First-principles data

La_Hf–V_O defect pair at a 90° head-to-tail domain wall on the (011) plane of ferroelectric HfO$_{2}$ (Pca21), a twin that exchanges b and c, by the operation (a,c,b), charge +1, defect at (0, 0, 0) and (0.25, -0.25, -0.25) of the non-polar parent's cell, 3-fold O site, one defect per 74 Å² of wall, wall moving with oxygen staying in its cation tetrahedron by PBEsol on r²SCAN+rVV10 geometries (remark: not checked against measurements) → barrier for the same area of wall without the defect 0.079 eV
H⁺ bound to O at the 180° (010) domain wall in orthorhombic Pca2_1 HfO$_{2}$, with the tetragonal pattern reversed and the polar layers in register, which is locally Pbca, charge +1, defect at (0.25, 0.75, 0.25) of the non-polar parent's cell, 3-fold O site, one defect per 53 Å² of wall, wall moving with oxygen staying in its cation tetrahedron by LDA on r²SCAN+rVV10 geometries (remark: not checked against measurements) → barrier for the same area of wall without the defect 1.975 eV
Si-for-Hf substitution at the (010)-plane 180° ferroelectric domain wall in o-phase (Pca2_1) Hf$_{0.5}$Zr$_{0.5}$O$_{2}$, with the tetragonal pattern kept and the polar layers in register, cations ordered in planes that alternate along c, at -2% biaxial strain across the polar axis, charge 0, defect at (0, 0, 0) of the non-polar parent's cell, one defect per 53 Å² of wall, wall moving with oxygen staying in its cation tetrahedron by r²SCAN on r²SCAN+rVV10 geometries (remark: not checked against measurements) → barrier for the same area of wall without the defect 0.078 eV
O replacing N at the 180° (21-30) DW in wurtzite-phase AlN, IDB* kinked at intervals of 2½ cells, wall step carried by those kinks, +4% equibiaxial strain normal to P, charge +1, areal defect density on the wall of 1 per 83 Å² by r²SCAN+rVV10 (remark: not checked against measurements) → barrier for the same area of wall without the defect 0.665 eV
(Y_Zr, V_O) defect pair at the 180° domain wall parallel to (010) in the polar orthorhombic Pca2₁ phase of ZrO$_{2}$, Pbca-type DW (tetragonal-mode reversal, no polar-layer shift), charge state +1, complex at (0, 0, 0) and (-0.25, -0.25, -0.25) of the nonpolar parent, 3-coordinate O site, 54 Å² of DW per complex, DW migration with O crossing the cation plane by HSE06 on r²SCAN+rVV10 geometries (remark: not checked against measurements) → barrier for the same area of wall without the defect 0.768 eV
Al_Hf–V_O defect pair at a 90° head-to-tail domain wall on the (011) plane of ferroelectric Hf$_{0.5}$Zr$_{0.5}$O$_{2}$ (Pca21), a twin that exchanges b and c, by the operation (a,c,b), cations ordered in planes that alternate along a, charge +1, defect at (0, 0, 0) and (0.25, -0.25, -0.25) of the non-polar parent's cell, 3-fold O site, one defect per 75 Å² of wall, wall moving with oxygen staying in its cation tetrahedron by PBEsol on r²SCAN+rVV10 geometries (remark: not checked against measurements) → barrier for the same area of wall without the defect 0.068 eV
Si replacing Zn at the 180° (21-30) DW in wurtzite-phase ZnO, IDB* inversion domain boundary, kinks every 2½ unit cells, wall step by motion of these kinks, defect charge +2, 1 defect per 89 Å² of wall by r²SCAN on r²SCAN+rVV10 geometries (remark: not checked against measurements) → barrier for the same area of wall without the defect 0.486 eV
(Y_Hf, V_O) defect pair at the 180° domain wall parallel to (010) in the polar orthorhombic Pca2₁ phase of HfO$_{2}$, tetragonal mode preserved across the wall, polar layers in registry, charge state +1, defect pair at (0, 0, 0) and (0.25, -0.25, -0.25) in the nonpolar parent cell, 3-fold coordinated O site, one pair per 53 Å² of wall, wall motion with O remaining inside its cation tetrahedron by PBEsol on r²SCAN+rVV10 geometries (remark: not checked against measurements) → barrier for the same area of wall without the defect 0.234 eV
Fe in place of Ti at the head-to-tail 90° domain wall on (101) in tetragonal PbTiO3, charge -1, defect at (0.5, 0.5, 0.5) of the non-polar parent's cell, one defect per 89 Å² of wall by PBEsol on r²SCAN+rVV10 geometries (remark: not checked against measurements; a lower bound) → barrier for the same area of wall without the defect 0.047 eV
Bi in place of Pb at the 180° domain wall on (100) in tetragonal PbTiO3, with a and b clamped to SrTiO3, charge +1, defect at (0, 0, 0) of the non-polar parent's cell, one defect per 65 Å² of wall, wall moving held flat by LDA on r²SCAN+rVV10 geometries (remark: not checked against measurements; may not be converged with the cell's length) → barrier for the same area of wall without the defect 0.360 eV
(Al_Zr, V_O) defect pair at the 180° domain wall parallel to (010) in the polar orthorhombic Pca2₁ phase of ZrO$_{2}$, Pbca-type DW (tetragonal-mode reversal, no polar-layer shift), charge state +1, complex at (0, 0, 0) and (0.25, -0.25, 0.25) of the nonpolar parent, 3-coordinate O site, 54 Å² of DW per complex, DW migration with O crossing the cation plane by LDA on r²SCAN+rVV10 geometries (remark: not checked against measurements) → barrier for the same area of wall without the defect 0.690 eV
Hf-site La at the (011) head-to-tail 90° domain boundary in ferroelectric Pca21 Hf$_{0.5}$Zr$_{0.5}$O$_{2}$, a twin that exchanges b and c, by the operation (a,c,b), cations ordered in planes that alternate along a, charge -1, defect at (0, 0, 0) of the non-polar parent's cell, one defect per 75 Å² of wall, wall moving with oxygen staying in its cation tetrahedron by r²SCAN on r²SCAN+rVV10 geometries (remark: not checked against measurements) → barrier for the same area of wall without the defect 0.054 eV